First-principles data

## YZrRe₂Os₂ [Cmc2₁, no. 36]
r2SCAN results
net spin moment: 0.00 μB per atom